[r2SCAN+rVV10] α-cristobalite SiO2(101) with 4.9 single silanols per nm², band of the bend of OH bonded to Hf (2 modes per cell) at the reacting site before the step Hf-O-H* + Hf(NMe2)4 → Hf-O-Hf(NMe2)3* + HNMe2 (earlier: HfCl4 binds at O-H and loses Cl as HCl, then H2O replaces the grafted group's Cl with OH, releasing HCl (three times)), 1.6 nm² cell (remark: such values missed their lab check in r2SCAN+rVV10; less sure, as it couples to atoms that were held): harmonic wavenumber (intensity-weighted mean) = 645 cm-1, harmonic wavenumber with D in place of H = 480 cm-1
[DFT (r2SCAN)] wurtzite GaN (space group P63mc), In on Ga's site next to interstitial Be, charge +2, Cs symmetry, local vibrational mode: the 3rd highest of 5, in a phonon gap (remark: its lab check passed, but had no case like this): harmonic wavenumber = 488 cm-1
[HSE06 at r2SCAN's lattice] hafnium zirconate (HfZrO4) (space group Pc, monoclinic), lanthanum–nitrogen complex (La(Zr)–N(O)), polar orthorhombic phase, Hf and Zr in alternate (001) planes, charge 0, at a 3-fold site of O, C1 symmetry, local vibrational mode: the only one, mainly a stretch of O-N (remark: its lab check passed, but had no case like this; may lie within the host's longitudinal optical band): harmonic wavenumber = 858 cm-1
[DFT-PBEsol] (10-10) surface of β-Si3N4 bearing 4.5 NH2 and 4.5 NH per square nanometer, band of the wag of NH2 bonded to Si (one mode per cell) at the reacting site after the step N-H* + SiMe3(NMe2) → N-SiMe3* + HNMe2, A_cell = 1.3 nm² (remark: such values missed their lab check in r2SCAN+rVV10; the product may have lower forms; less sure, as it couples to atoms that were held): harmonic wavenumber = 714 cm-1
[DFT (r2SCAN)] HfO2 (space group Pca21), C on O's site next to Y on Hf's site, charge +1, at a 3-fold site of O, C1 symmetry, local vibrational mode: the only one (remark: its lab check passed, but had no case like this): harmonic wavenumber = 941 cm-1, harmonic wavenumber (¹³C in place of ¹²C at the defect's C) = 911 cm-1
[rev-vdW-DF2] clean Si(111)-(2×2) adatom surface, band of the wag of AsH2 bonded to Si (one mode per cell) at the reacting site after the step AsH3(g) → AsH2* + H* (at an adatom and the nearest rest atom (bare Si and bare Si)), A_cell = 1.5 nm² (remark: the product may have lower forms): harmonic wavenumber = 546 cm-1
[rev-vdW-DF2] clean Ru(0001), band of the symmetric Ru-Al stretch of Al bonded to C, O and three Ru (mixed with the skeletal bend at Al bonded to C, O and three Ru; motion of the slab's own bonds; one mode per cell) at the reacting site after the step AlMe2(OiPr) → AlMe(OiPr)* + Me*, A_cell = 1.0 nm² (remark: such values missed their lab check in r2SCAN+rVV10; the product may have lower forms): harmonic wavenumber = 292 cm-1
[DFT-PBEsol] clean Rh(111), band of the antisymmetric N-H stretch of NH2 bonded to two Rh (2 modes per cell) at the reacting site after the step N2H4 → NH2* + NH2* (N2H4 dissociates at its N-N bond), A_cell = 1.0 nm² (remark: such values missed their lab check in r2SCAN+rVV10; the product may have lower forms): harmonic wavenumber (intensity-weighted mean) = 3413 cm-1